DFT results

GFN1-xTB (tight binding) gives silicon carbide (P6$_3$/mmc, #194) a total energy with respect to the P63mc structure of 846.8 meV atom⁻¹.